Task: estimate the TASK result for a missing Si atom near the interface of SiO2 with Si(001) (model 3) (d = 3.3 Å into Si from interface 2, 4 bonded Si neighbours) (remark: one site in one model; the defect moves or rebonds away from this site; a nearby site is lower; a lower state of another sort isn't counted; the same calculation in HSE06 missed its lab check).
Answer: (+1/-2) charge transition level above the Si VBM 0.78 eV